At the HSE06 ΔSCF on r²SCAN geometries level, a complex of Mg incorporated on the Zr sublattice and Mg incorporated on the Zr sublattice in monoclinic ZrO2 (charge -2, atom: O with 1 O at 1.49 Å, 1 Mg at 2.04 Å and 1 Zr at 2.23 Å, 2.0 Å from the defect) (remark: such values missed their lab check) shows a ΔE_B(O 1s) relative to the same site in the perfect lattice of 1.97 eV and an O 1s binding energy minus its site-averaged value in the defect-free lattice of 1.72 eV.
According to HSE06 on r²SCAN geometries, Ni replacing Al at a mixed edge–screw threading dislocation with an a+c Burgers vector in AlN in P63mc (1/3⟨11-23⟩(1-100) slip system, dislocation line along [0001], lowest-energy core configuration found, 1 defect per 10.0 Å of dislocation length) (remark: the same calculation in r2SCAN missed its lab check in Si; may not be converged with the cell's size) has a binding energy to the dislocation in charge state -1 (positive = attractive) of 1.69 eV, a binding energy to the dislocation in charge state 0 (positive = attractive) of 1.77 eV and a binding energy to the dislocation in charge state -2 (positive = attractive) of 2.94 eV.
At the PBEsol on r²SCAN+rVV10 geometries level, a shorted capacitor of polar (Pca21) Hf0.5Zr0.5O2 (001) between Mo(110) electrodes (8 cation planes thick, ordered alloy, bcc Mo strained to fit the film, single domain, polarization counted from cubic fluorite, with In in place of all the outermost cations and 1/2 O removed for each outermost cation at its top interface, at the bottom electrode) (remark: the same calculation in r2SCAN+rVV10 missed its lab check; an interface reacted; includes any change in the interface's bonding) shows a Δφ_Bn on switching P from pointing toward the electrode to pointing away from it of 0.29 eV.
According to r2SCAN meta-GGA, the pair formed by an off-center F_Mo substitutional defect and an interstitial C atom in Mo in Im-3m (supercell, N_sites = 108) (remark: not checked against measurements; may include binding to the vacancy beside F; the interaction reaches far, so further shells and periodic images may matter) has a binding energy of the lowest-energy configuration found (positive = attractive) of 1.535 eV.
According to r²SCAN+rVV10, a free-standing rutile (P42/mnm) TiO2(110) slab with 6 cation layers (2 × 1 lateral supercell, no passivation, Gd_Ti ×2 and V_O ×1 per 38 Å² cell, dopants in the mid-slab layers) (remark: not checked against measurements; the k-mesh can miss a band edge; 4f levels left out) has an E_vac − E_VBM at the surface with the higher E_vac of 7.80 eV, a depth of the valence band maximum below the lower of the two surface vacuum levels of 7.07 eV, an electron affinity χ on the side with the higher vacuum level of 5.91 eV, an electron affinity (E_vac − E_C), lower-E_vac surface of 5.18 eV and a computed bandgap energy (counting any surface states) of 1.89 eV.
According to r²SCAN+rVV10, the etch step (*O)3SiF + CF2(g) → (*O)2SiF-CF2-*O (CF2 inserting into the Si-O back bond) on amorphous SiO2 with 4.1 F per nm² (at a site with one Si that starts bonded to F at 1.56, O at 1.61, O at 1.62 and O at 1.64 Å, whose 1.62 Å bond breaks, 1.45 nm² cell) (remark: one patch of a glass that a learned potential made; one site of one small amorphous model; the surface is metastable, as it has a lower form) has an out-of-plane dipole change per cell at the transition state (relative to the surface before reaction, positive outwards) of 0.39 e Å and a change in surface-normal dipole per cell with products adsorbed vs. the pre-reaction surface (outward positive) of -0.15 e Å.
According to r2SCAN meta-GGA, an O atom (bonded to 2 In and 1 Ga; 2.26 Å from the defect) at an O vacancy holding two H (charge +2; as one H on metal and a hydroxyl; the missing O was bonded to 1 In, 2 Ga and 1 Zn; nearest metals Ga at 1.7 Å, Zn at 2.0 Å, In at 2.2 Å, Ga at 2.9 Å and In at 3.8 Å) in In-Ga-Zn oxide (amorphous, 2:1:1 metal atomic ratio) (remark: not checked against measurements; a learned potential made the glass; without the cell's charged background, about 0.2 eV higher per unit of positive charge; with the core hole its sign may differ) has an initial-state O 1s binding energy relative to the average for oxygen in the defect-free film of -0.31 eV and an O 1s binding energy shift in the initial-state approximation, relative to the same atom without the defect of 0.14 eV.
At the RPBE//r²SCAN+rVV10 level, the removal of one surface atom as Rh(g) on rhodium (100) surface, bare before adsorption, with 10.5 × 10¹⁴ N atoms/cm² adsorbed (simulation cell with a 1.15 nm² cross-section parallel to the surface) (remark: not checked against measurements; a rebuilt layer, which a real surface needn't reach; an upper bound; r2SCAN+rVV10's magnetism here may be an artefact) shows a removal energy of the most easily removed site found, with surface species providing any ligands of 5.63 eV.
According to r²SCAN+rVV10, one C guest atom on free-standing monolayer 1H-MoS2 with a top-and-bottom pair of V_S (closest possible) (at its landing site) has a distance along the surface normal from the sheet mid-plane of 0.66 Å, a C Bader charge of -1.14 e, a local magnetic moment of C (PAW sphere) of 0.00 μ_B, a minimum interatomic distance d_min between guest carbon and the sheet's molybdenum of 1.97 Å, a maximum atomic displacement in the sheet of 0.21 Å and a M_tot (spin) of 0.00 μ_B.
According to DD-PBE0 on HSE06 geometries, W on Hf's site next to a vacancy of O in monoclinic HfO2 in P21/c (charge +1, spin 1/2, on the O site with 4 Hf at a mean 2.20 Å, about C1 symmetry, nucleus: W with 6 O at 1.94 to 2.21 Å, part of the defect and with the most spin) (remark: transition-metal guests' couplings missed their lab check; much of the isotropic part may be the PAW potential's error; the PAW potential made test molecules' isotropic parts too large; the orbital term is left out, and may be large; the isotropic part lacks core polarization) has a ¹⁸³W isotropic hyperfine coupling constant of -168 MHz.
At the binary-encounter-Bethe (BEB) theory on G0W0 levels//ωB97X-D3(BJ) level, gaseous AlH(OSiH3) (name: hydrido(siloxo)aluminium) (remark: not checked against measurements) shows a Maxwellian-averaged ionization rate coefficient at an electron temperature of 2 eV of 4.1e-16 m³/s, a Maxwellian-averaged ionization rate coefficient at an electron temperature of 3 eV of 2.8e-15 m³/s, a Maxwellian-averaged ionization rate coefficient at an electron temperature of 5 eV of 1.6e-14 m³/s and a Maxwellian-averaged ionization rate coefficient at an electron temperature of 10 eV of 7.5e-14 m³/s.
According to HSE06 hybrid DFT, Ge incorporated on the As sublattice in ordered Ga0.875Al0.125As in F-43m (ordered alloy, 16e site, CN = 4 (Ga), mean bond 2.46 Å, μ_i set to the pure elemental phases) (remark: not checked against measurements) has an E_form (E_F at midgap) of 1.16 eV, a thermodynamically stable charge state at E_F = E_VBM + E_g/2 of -1 e, a formation energy in the 0 charge state with the Fermi level at the valence band maximum of 1.73 eV and a formation energy in the -1 charge state with the Fermi level at the valence band maximum of 1.91 eV.